DFT results

- A15 Zr3Au (Pm-3n), -2% biaxial strain in the (110) plane: PET-OMat-S (machine-learned potential) strain energy 10.30 meV/atom, mean in-plane stress (negative in compression) -3.993 GPa
- GeSe, isolated sheet, biaxial strain ε∥ = -1.5%: DFT-LDA strain energy 4.722 meV/atom, average in-plane stress σ2D (+ tensile, − compressive) -1.298 N/m
- InI3 (P21/c), under biaxial strain of +3% in the (001) plane: r2SCAN+D3(BJ) strain energy 2.262 meV/atom, mean in-plane stress (negative in compression) 0.258 GPa
- ReMoO5 (Cc), under biaxial strain of -2% in the (100) plane: MACE-MPA-0 (machine-learned potential) strain energy 7.520 meV/atom, mean in-plane stress (negative in compression) -5.144 GPa
- Ga2AlSb3 (Imm2), -3% uniaxial strain parallel to [100]: DFT (PBEsol) strain energy 7.063 meV/atom, applied uniaxial stress (σ > 0 for tension) -2.615 GPa
- K2HgO2 (I4/mmm), -1% uniaxial strain parallel to [110]: DFT (PBEsol) strain energy 0.425 meV/atom, applied uniaxial stress (σ > 0 for tension) -0.490 GPa
- Fe3CoPdNi7 (Pmm2), +1.5% biaxial strain in the (001) plane, other dimensions held: PET-OMat-S (machine-learned potential) strain energy 5.463 meV/atom, mean in-plane stress (negative in compression) 5.205 GPa
- beta-K2Hg3Ge2S8, -1.5% uniaxial strain parallel to [100]: CHGNet 0.3.0 (machine-learned potential) strain energy 0.189 meV/atom, applied uniaxial stress (σ > 0 for tension) -0.126 GPa
- tetragonal AgI (P4/nmm), under biaxial strain of +1.5% in the (001) plane: GFN1-xTB (tight binding) (remark: doubtful: it relaxed to a cell whose proportions differ from the given one's by over 8%) strain energy 0.590 meV/atom, mean in-plane stress (negative in compression) 0.205 GPa
- VHfCN (R3m), +2% uniaxial strain parallel to [1-100]: PET-OMat-S (machine-learned potential) strain energy 4.739 meV/atom, applied uniaxial stress (σ > 0 for tension) 7.202 GPa
- GaAlO3 (R3c), -3% uniaxial strain parallel to [0001]: DFT (PBEsol) strain energy 8.922 meV/atom, applied uniaxial stress (σ > 0 for tension) -9.993 GPa
- WRe2S3Se3, isolated sheet, biaxial strain ε∥ = -1%: DFT (PBEsol) strain energy 2.645 meV/atom, average in-plane stress σ2D (+ tensile, − compressive) -1.368 N/m